[r²SCAN+U] Ca3FeAlSi3O12 (Ia-3): incompressibility = 163 GPa
[r²SCAN+rVV10] ordered InAs0.75P0.25 (P-43m, no. 215), H interstitial defect (H_i): lattice volume expansion due to a single hydrogen interstitial = 11.0 Å³, change in total magnetization of the cell upon insertion of one H atom = 0.93 μB
[r²SCAN] intermetallic Fe5Sn (C2/m, no. 12): largest local moment = 2.81 μB, net magnetization = 1.92 T, Fermi-level spin polarization magnitude = 28 %, energy by which FM order is favored over the best competing order = 118 meV per magnetic atom
[HSE06] Al2GeI8 (C2/m, no. 12): calculated energy band gap = 3.35 eV
[r²SCAN] ordered Ta0.5Nb1.5Ni (Fmm2, no. 42): crystallographic density Dx = 10.27 g/cm3, signed distance to the hull of all other phases (positive above) = 1 meV atom⁻¹, cohesive energy Ec = 6.28 eV atom⁻¹, density of states at the Fermi level = 1.11 per eV per atom
[r²SCAN+rVV10] MgZnTe2 (P-4m2), (112) surface: surface energy γ = 0.44 J m⁻²
[r²SCAN] intermetallic MnPtZn2 (221) surface (Fm-3m, no. 225): WF = 4.13 eV
[r²SCAN+rVV10] Cd(H2PO3)2·H2O (P-1, no. 2): incompressibility = 37 GPa